{"formula": "the reaction CH2N* → CH2* + N* on Si-terminated C54-TiSi2(111)", "xc": "optB88-vdW//rev-vdW-DF2", "remark": "the same calculation in rev-vdW-DF2 missed its lab check", "reaction barrier measured from the adsorbed reactant [eV]": 0.73}
{"formula": "wurtzite AlN with Ca on 4.17% of the cation sites and Ta on 2.08% of the cation sites", "case": "stress-free, one quasi-random Al45Ca2TaN48 cell", "xc": "r2SCAN+rVV10", "ρ [g/cm^3]": 3.476, "ω_eff,⊥ of the polar phonons (⊥ c) [cm⁻¹]": 653, "ω_eff,∥ of the polar phonons (∥ c) [cm⁻¹]": 591}
{"formula": "dissociative electron attachment to gas-phase As(NH₂)₂ forming NH₂⁻ and As(NH₂)", "xc": "PBE0-D3(BJ)//ωB97X-D3(BJ)", "remark": "not checked against measurements; a ground state's spin is unsure", "Eth (thermochemical, 0 K) [eV]": 2.25}
{"formula": "amorphous InGaZnO₄ (a-InGaZnO₄)", "case": "In atom (bonded to 5 O; 2.68 Å from the defect) at interstitial H (charge -1; as a hydroxyl; nearest metals Zn at 2.4 Å, Ga at 2.4 Å, Zn at 2.5 Å, In at 2.7 Å and In at 2.8 Å)", "xc": "LAK on r2SCAN geometries", "remark": "such values missed their lab check, which had only other elements; a learned potential made the glass; metals trap two of the electrons, and in HSE06 such forms are almost never as stable as charge +1", "quadrupole coupling constant C_Q of ¹¹⁵In [MHz]": -329}
{"formula": "the aqueous equilibrium [BF(OH)3]⁻ ⇌ [BOF(OH)2]²⁻ + H⁺", "xc": "LC-ωPBE-D3(BJ)/SMD//B3LYP-D4 with no outer waters and a literature proton hydration energy", "remark": "the same calculation in ωB97M-V/SMD missed its lab check; the method's mean absolute error on like measurements is 4.1 log units", "acid dissociation exponent at 25 °C": 31.7}
{"formula": "α-cristobalite SiO2(101) with 4.9 single silanols per nm²", "case": "C atom (in C10H26HfN3; bonded to 2 H, N and C; one of 5 alike) of the adsorbed product of the step O-Hf(NEt2)3* → O-Hf(NHEt)(NEt2)2* + CH2=CH2 (earlier: Hf(NEt2)4 binds at O-H and loses NEt2 as HNEt2), coverage 0.61 per nm²", "xc": "r2SCAN+rVV10", "remark": "the product may have lower forms", "carbon–hydrogen bond length [Å]": 1.10, "carbon–nitrogen bond length [Å]": 1.45, "C-C bond distance [Å]": 1.52, "vertical offset Δz from the highest non-H atom of the pre-adsorption surface [Å]": 2.5}
{"formula": "gas-phase oxidative addition Ru(PhEt) + Si2H6 → Ru(PhEt)(SiH3)2", "case": "PhEt: ethylbenzene", "xc": "ωB97X-D3(BJ) (ωB97X-V for some structures)", "remark": "a species has a lower, rearranged form; the bond is only partly broken in the product; a species is a high-lying triplet, not what would really form", "molar reaction entropy ΔrS at T = 298 K and p = 1 bar [J/(mol K)]": -163.8, "ZPE correction to ΔH_rxn [kJ/mol]": 9.0}
{"formula": "CH₂CHCCH₂O(a) → CHCHCCH₂O(a) + H(a) on the Ru(101̄1) facet", "xc": "rev-vdW-DF2", "remark": "not checked against measurements", "reaction energy with each species adsorbed separately [eV]": -0.25}
{"formula": "amorphous HfSiO4", "case": "reaction Si-O + H2O → Si-OH + H-O of one molecule with one Si-O bond, at one 1.59 Å bond picked for a low transition state, with the attacked Si bonded to 4 O, and the leaving O to 1 Si and 1 Hf at an angle of 117° to the bond", "xc": "r2SCAN+rVV10", "remark": "barely checked against measurements; a learned potential made the glass; other bonds change too; probably about 0.2 eV too low, to judge by coupled cluster on molecules; the search is unsure in glasses with a metal; the attacked bond doesn't fully break", "TS energy (relative to the isolated molecule and bare glass) [eV]": -0.43}
{"formula": "gaseous GaMe3(OH2)", "case": "name: aquatrimethylgallium", "xc": "PBE0-D3(BJ)//ωB97X-D3(BJ)", "remark": "not checked against measurements; the ion is at best metastable; a dipole-bound anion wouldn't show in this basis", "AEA to a weakly bound anionic complex of fragments [eV]": -0.07}
{"formula": "conversion of surface-bound cyclo[CCCH₂CHCCHCHCH₂] to cyclo[CCCH₂CHCCCHCH₂] by O adatoms, with OH* as co-product, on Rh(211)", "xc": "harmonic transition-state theory on rev-vdW-DF2", "remark": "this method missed its lab check on barriers", "common logarithm of the rate constant of the forward reaction in s⁻¹ per site, at 200 °C and unit coverages": 0.8, "common logarithm of the rate constant of the forward reaction in s⁻¹ per site, at 300 °C and unit coverages": 3.0, "common logarithm of the rate constant of the forward reaction in s⁻¹ per site, at 400 °C and unit coverages": 4.5, "log10 of the backward rate constant in site⁻¹ s⁻¹ at 300 °C and unit coverages": -0.8}
{"formula": "free-standing 2H-MoTe₂ monolayer with Ni at the Te site", "xc": "rev-vdW-DF2", "remark": "not checked against measurements", "formation energy when neutral (from fcc Ni and solid Te) [eV]": 2.64}
{"formula": "dissociative (e,2e) reaction of gas-phase AsF₄ leading to neutral AsF₃ and the F⁺ ion", "xc": "ωB97M-V//ωB97X-D3(BJ)", "remark": "not checked against measurements", "Eth (thermochemical, 0 K) [eV]": 18.86}
{"formula": "a-HfO₂ (6.7 OH/nm²)", "case": "reaction O-H* + HfCp(NMe2)3 → O-Hf(C5H5)(NMe2)2* + HNMe2 (HfCp(NMe2)3 = (cyclopentadienyl)tris(dimethylamido)hafnium) at a full inhibitor layer of methanethiol (bound by MeSH + OH* → CH3S* + H2O; 3.3 per nm²), less one molecule per cell,, 1.19 nm² of surface per supercell", "xc": "ωB97M-V//r2SCAN+rVV10", "remark": "not checked against measurements; one patch of a glass that a learned potential made", "apparent activation energy relative to the separated reactants [eV]": -1.10, "activation barrier from the adsorbed state [eV]": 0.30, "increase in TS energy caused by the inhibitor, relative to the uninhibited surface, each at its best site [eV]": 0.71, "ΔEr for non-interacting reactants going to non-interacting products [eV]": -1.28}
{"formula": "amorphous In-Ga-Zn oxide (In:Ga:Zn = 1:3:2)", "case": "O atom (of a hydroxyl; neighbours Ga at 1.89 Å (which has 5 O), Ga at 1.94 Å (5 O); H at 0.987 Å; 0.99 Å from the defect) at an O vacancy holding two H (charge +2; as one H on metal and a hydroxyl; the missing O was bonded to 1 Ga and 3 Zn; nearest metals Ga at 1.7 Å, Zn at 2.1 Å, Zn at 2.2 Å, Zn at 2.7 Å and Ga at 3.0 Å)", "xc": "DFT-r2SCAN", "remark": "such values missed their lab check; a learned potential made the glass; includes a lasting rearrangement of the glass", "nuclear quadrupole coupling constant C_Q of ¹⁷O [MHz]": 7.78, "electric field gradient asymmetry parameter": 0.47}
{"formula": "wurtzite AlN(0001) film sandwiched between two W(110) electrodes under short-circuit boundary conditions", "case": "10 cation layers thick, bcc W strained to match the film, abrupt interfaces, single domain", "xc": "LDA on r2SCAN+rVV10 geometries", "remark": "not checked against measurements", "out-of-plane internal field E_int in the film (positive if parallel to the polarization) [MV/cm]": 3.6}
{"formula": "amorphous phase of In-Ga-Zn-O with 5:1:6 cation stoichiometry", "case": "O atom (of a hydroxyl; neighbours Zn at 2.06 Å (which has 4 O), Zn at 2.11 Å (4 O), In at 2.25 Å (6 O); H at 1.001 Å; 1.0 Å from the defect) at interstitial H (charge +1; as a hydroxyl; nearest metals Zn at 2.4 Å, Zn at 2.5 Å, In at 2.5 Å, Zn at 2.5 Å and Ga at 2.6 Å)", "xc": "r2SCAN ΔSCF", "remark": "a learned potential made the glass; without the cell's charged background, about 0.2 eV higher per unit of positive charge", "O 1s binding energy relative to the average for oxygen in the defect-free film [eV]": 1.33}
{"formula": "Si–Si oxidation by HO₂⁻(aq) in silicon modeled as the Si(SiH₃)₂(OH)-SiH₃ cluster", "case": "no further explicit waters, etchant at 1 mol/L, an alternative to the lowest path found, multistep oxidation", "xc": "LC-ωPBE-D3(BJ)/SMD//B3LYP-D4", "remark": "this method missed its lab check; rough, as a constrained structure stands in for a saddle; with so few waters the separated reactants lie too high, so the etchant seems too reactive", "Gibbs energy of activation at 25 °C taken as the largest increase from the reactants or any preceding minimum [kJ/mol]": 62.4}
{"formula": "the reaction Cu(hfac)* + H* → Cu* + Hhfac* on Cu(111)", "case": "Hhfac: hexafluoroacetylacetone (enol), hfac: hexafluoroacetylacetonate", "xc": "RPBE//rev-vdW-DF2", "remark": "this method puts whole depositions too far uphill", "reaction energy with each species adsorbed separately [eV]": 0.69}
{"formula": "substitutional F at the O site in a-InGaZnO with In:Ga:Zn = 5:1:3", "case": "charge -1, as a fluoride ion, with two electrons trapped near it, with F bonded to Zn at 1.96 Å, In at 2.15 Å", "xc": "DFT-r2SCAN", "remark": "a learned potential made the glass; in a larger cell the conduction band may take its electrons", "ω_max of the defect (harmonic, host fixed) [cm⁻¹]": 425, "Bader charge of that F [e]": -0.81}
{"formula": "step in which adsorbed CHCHCHCHCHCC and adsorbed O react to give adsorbed CCHCHCHCHCC and adsorbed OH on Mo(110)", "xc": "harmonic transition-state theory on optB88-vdW//rev-vdW-DF2", "remark": "the same calculation in rev-vdW-DF2 missed its lab check on barriers", "common logarithm of the rate constant of the forward reaction in s⁻¹ per site, at 200 °C and unit coverages": -3.4, "common logarithm of the rate constant of the forward reaction in s⁻¹ per site, at 300 °C and unit coverages": -0.6, "common logarithm of the rate constant of the forward reaction in s⁻¹ per site, at 400 °C and unit coverages": 1.4, "log10 of the backward rate constant in site⁻¹ s⁻¹ at 300 °C and unit coverages": 6.6}
{"formula": "unimolecular decomposition of SiOClBr(g) to SiOCl(g) and Br(g)", "xc": "CCSD(T)//ωB97X-D3(BJ)", "remark": "not checked against measurements", "energy required to break the bond at T = 0 K [eV]": 3.58}
{"formula": "gaseous IrI3⁺", "case": "quartet, cation of: iridium triiodide", "xc": "B2GP-PLYP-D3(BJ)//ωB97X-D3(BJ)", "remark": "a ground state's spin is unsure", "electronic energy of the S = 1/2 state relative to the S = 3/2 state [eV]": 0.13}
{"formula": "Si–N bond rupture upon H₃PO₄ attack on the silicon nitride model compound Si(NHSiH₃)(NH₂)₂-NH₂ in aqueous media", "case": "extra explicit waters: 3, etchant: 1 M, mechanism: associative", "xc": "LC-ωPBE-D3(BJ)/SMD//B3LYP-D4", "remark": "this method missed its lab check; ωB97M-V's Si-N barriers are far below those from measured etch rates", "Gibbs energy of activation at 25 °C taken as the largest increase from the reactants or any preceding minimum [kJ/mol]": 42.8, "log10 of the Eyring rate constant per bond (s⁻¹) at 25 °C and 1 M etchant": 5.3}
{"formula": "bare Ta(110)", "case": "ordered monolayer of the phosphonic acid C6H7O3P (R-PO(OH)2 → RPO3H* + ½ H2, R = phenyl), 5.21 molecules per nm², 2 per cell", "xc": "optB88-vdW on rev-vdW-DF2 geometries", "remark": "this kind of calculation missed its lab check; such changes were mostly too negative; noisy by about 0.05 eV; a proton has passed between the heads, so the equation gives their average form", "Φ_coated − Φ_uncoated [eV]": -2.85}
{"formula": "the gas-phase ion-pair formation e⁻ + AlMe2(NHtBu) → AlMe(NHtBu)⁺ + CH3⁻ + e⁻", "xc": "PBE0-D3(BJ)//ωB97X-D3(BJ)", "remark": "not checked against measurements", "Eth (thermochemical, 0 K) [eV]": 9.33}
{"formula": "gaseous GaFCl", "case": "name: chlorofluorogallium", "xc": "binary-encounter-Bethe (BEB) theory on Hartree-Fock orbitals with an ωB97M-V threshold", "maximum total electron-impact ionization cross section [Å²]": 6.65}
{"formula": "O_i in a-In-Zn-O (In:Zn = 1:1)", "case": "at a site where it rests at charge 0 as a peroxide ion, with O bonded to Zn at 1.97 Å, In at 2.33 Å, In at 2.40 Å, and O bonded to In at 2.17 Å, Zn at 2.35 Å, In at 2.38 Å", "xc": "HSE06 (relaxed in HSE06)", "remark": "a learned potential made the glass; not checked against measurements, and a related check on crystals missed; one site in one model", "E_CBM - E(0/1-) [eV]": 0.15, "E_CBM - E(1-/2-) [eV]": 0.81, "E(0/2-) - E_VBM [eV]": 1.53, "E(0/1-) - E_VBM [eV]": 1.86, "E(1-/2-) - E_VBM [eV]": 1.19}
{"formula": "tetragonal (P42/nmc) HfO2 with Gd on 3.12% of the cation sites and F on 1.56% of the anion sites", "case": "stress-free, one quasi-random Hf31GdO63F cell", "xc": "r2SCAN+rVV10", "average Bader charge of Gd [e]": 2.23, "average Bader charge of Hf [e]": 2.74, "average Bader charge of O [e]": -1.37, "average Bader charge of F [e]": -0.82}
{"formula": "amorphous phase of In-Ga-Zn-O with 2:1:1 cation stoichiometry", "case": "O atom (bonded to 2 In and 1 Ga; 3.74 Å from the defect) at an O vacancy (charge 0; the missing O was bonded to 4 In; nearest metals In at 1.7 Å, In at 1.9 Å, In at 2.4 Å, In at 2.7 Å and In at 3.6 Å)", "xc": "DFT-r2SCAN", "remark": "such values missed their lab check; a learned potential made the glass", "nuclear quadrupole coupling constant C_Q of ¹⁷O [MHz]": 3.83, "electric field gradient asymmetry parameter": 0.37}
{"formula": "gas-phase ion-pair formation e⁻ + Cu(acac)(PH3) → Cu(PH3)⁺ + acac⁻ + e⁻", "case": "acac: acetylacetonato", "xc": "ωB97M-V//ωB97X-D3(BJ)", "remark": "not checked against measurements", "Eth (thermochemical, 0 K) [eV]": 7.30}
{"formula": "Ga2O3", "sg": "C2/m", "case": "β-gallia-type structure, axes b < c < a, β = 104°, in biaxial tension in (010), equal strains in the plane, free along its normal", "xc": "DFT-r2SCAN", "remark": "past the first instability in r2SCAN", "d(Ga–O) of the most stretched bond at biaxial strain ε = 14% [Å]": 3.105, "d(Ga–O) of the most stretched bond at biaxial strain ε = 16% [Å]": 3.267}